1. beryllium phosphorus nitride (BeP2N4) (I-4, tetragonal), temperature: 300, doping: 19: r2SCAN meta-GGA electron inertial (conductivity) effective mass at room temperature for n = 10¹⁹ cm⁻³ 0.42 mₑ, complexity factor at room temperature under 10¹⁹ cm⁻³ electron doping 1.0, peak thermoelectric power factor (PF) for electrons at room temperature with a constant relaxation time of 10 fs 2.7 μW/(cm K²), best-axis power factor S²σ at optimal electron doping at room temperature for a relaxation time of 10 fs 3.0 μW/(cm K²), n-type PF_best/PF_worst at room temperature and the optimal doping for the best axis 1.3, hole conductivity effective mass at room temperature and a carrier concentration of 10¹⁹ cm⁻³ 2.38 mₑ
2. platinum(II) iodide (PtI2) (C2/m, monoclinic), temperature: 300, doping: 19: r2SCAN meta-GGA electron inertial (conductivity) effective mass at room temperature for n = 10¹⁹ cm⁻³ 0.46 mₑ, complexity factor at room temperature under 10¹⁹ cm⁻³ electron doping 6.4, best-axis power factor S²σ at optimal electron doping at room temperature for a relaxation time of 10 fs 39.0 μW/(cm K²), hole conductivity effective mass at room temperature and a carrier concentration of 10¹⁹ cm⁻³ 1.49 mₑ, complexity factor at room temperature under 10¹⁹ cm⁻³ hole doping 1.1, maximum p-type power factor along the best axis at room temperature (τ = 10 fs) 23.4 μW/(cm K²)
3. KLiS (P4/nmm), temperature: 300, doping: 19: r2SCAN meta-GGA electron inertial (conductivity) effective mass at room temperature for n = 10¹⁹ cm⁻³ 0.39 mₑ, complexity factor at room temperature under 10¹⁹ cm⁻³ electron doping 0.9, peak thermoelectric power factor (PF) for electrons at room temperature with a constant relaxation time of 10 fs 2.5 μW/(cm K²), best-axis power factor S²σ at optimal electron doping at room temperature for a relaxation time of 10 fs 3.0 μW/(cm K²), n-type PF_best/PF_worst at room temperature and the optimal doping for the best axis 1.3, hole conductivity effective mass at room temperature and a carrier concentration of 10¹⁹ cm⁻³ 1.61 mₑ